* hydroxylated hexagonal La2O3(0001) surface at a coverage of 10.0 OH nm⁻², surface O atom (bonded to O and 3 La; 2.7 Å below the adsorbate-free surface's top heavy atom) beside reacted XeF2 (split into Xe (with no bond to the surface) and 2 × F (on La)), coverage 0.83 per nm²: HSE06 ΔSCF on r²SCAN+rVV10 geometries (remark: its lab check passed, but had no case like this; one of several forms of this termination; the surface is metastable, as it has a lower form; the substrate's O line converged slowly; other products may be lower; a little less sure, as it converged slowly) E_B(O 1s) − E_B(substrate O 1s) 3.03 eV
* hydroxylated wurtzite ZnO(0001) (5.6 bridging OH/nm²), O atom (in HO2; bonded to O, and to 2 Zn of the surface) of the adsorbed product of the step OH* + H2O2 → OOH* + H2O, coverage 0.92 per nm²: HSE06 ΔSCF on r²SCAN+rVV10 geometries (remark: not checked against measurements; the slab has an unscreened polarization field; the product may have lower forms; less sure, as electrons probably drifted into a level that the hole pulls down) shift in oxygen 1s binding energy from that of oxygen bonded to hydrogen and oxygen in H2O2 vapor -6.13 eV